crystal & symmetry & case & method & result \\
\hline
CsRbHCl & #160 & neutral H vacancy, vs. pure elements, 28 atoms/cell & PBEsol & E_f 0.83 eV \\
Ti2TaSn & P42/mmc & neutral Sn vacancy, 32-atom cell, from the pure elements & PET-OMAD-S (machine-learned potential) & E_f 4.09 eV \\
NdAlH₆ & #166 & (11-20) slab, slab thickness = 6.3 Å & r2SCAN & ionization potential (IP) 5.65 eV \\
Ca3Y & P4/nmm & - & HSE06 & mean density of states in a window of roughly ±0.2 eV centred on EF 1.026 states/eV per atom \\